Sr2Ir2GaSi in P4mm by r2SCAN meta-GGA -> Si 3p PDOS per atom integrated over occupied states 3.1, centre of gravity of the occupied Si 3p states with respect to the Fermi energy -3.64 eV
Ca2Fe7O11 in C2/m by r2SCAN+U -> energy separation to the next valence band of the same spin 0.00 eV